Computed values

YAgAl (P$\bar{6}$m2); DFT (LDA); density of states within about 0.2 eV of the Fermi energy: 0.547 states/eV per atom
Hf$_2$Ti$_4$AgSb (Pm); PET-OMat-S (machine-learned potential); min. optical phonon freq. at Γ (imag. as negative): 83.68 cm⁻¹
Ag$_2$SbAlSe$_4$ (Ama2); MACE-MPA-0 (machine-learned potential); min. optical phonon freq. at Γ (imag. as negative): -37.17 cm⁻¹
Sb$_3$GaPAs$_3$ (Cm); DFT-HSE06; calculated electronic band gap: 0.00 eV
AuCN (P6mm); MGGAC; absorption edge at α = 10 μm⁻¹: 2.526 eV; reflectance R at λ = 589 nm: 19.04 %; RI at 589 nm: 2.548; optical extinction coefficient at a wavelength of 589 nm: 0.011; RI at 193 nm: 1.938; optical extinction coefficient at a wavelength of 193 nm: 0.834
CoCuAl (P3m1); DFT-PBEsol; bulk modulus: 144 GPa
Sr$_4$CuAuAs$_2$ (P4/mmm); DFT-PBEsol; min. optical phonon freq. at Γ (imag. as negative): 48.56 cm⁻¹
InB$_5$N$_3$P$_3$ (Cm); DFT-PBEsol; V/N: 11.1 Å3/atom
Ti2RuNi2Si5 (P4/mmm); PET-OMat-S (machine-learned potential); polycrystalline shear modulus in the Voigt-Reuss-Hill approximation: 27.10 GPa; polycrystalline Young's modulus (Hill): 77.03 GPa; single-crystal elastic constant C11: 214.1 GPa; single-crystal elastic constant C12: 114.0 GPa; single-crystal elastic constant C13: 148.0 GPa; single-crystal elastic constant C33: 226.4 GPa
LaNiAs$_2$ (P4/nmm), +1% biaxial strain in the (001) plane; DFT-r2SCAN; lattice parameter a: 4.054 Å; length of lattice vector c: 10.02 Å; theoretical density: 7.007 g cm⁻³; average nearest-neighbour interatomic distance: 2.690 Å; shortest La–neighbor distance in the first coordination shell: 3.167 Å; first-shell La bond distance (max.): 3.279 Å
BaNa$_2$GeSSe$_3$ (Cm), +2% biaxial strain in the (001) plane; DFT-HSE06; lattice parameter a: 8.231 Å; b: 11.01 Å; length of lattice vector c: 6.410 Å; theoretical density: 3.888 g cm⁻³; average nearest-neighbour interatomic distance: 2.545 Å; shortest Se–neighbor distance in the first coordination shell: 2.356 Å
SbS2 (Pa-3); r²SCAN+D3(BJ); V/N: 22.2 Å3/atom